Simulation summary

1. BiCu3S4 in I-42m: r²SCAN formation energy -0.29 eV per atom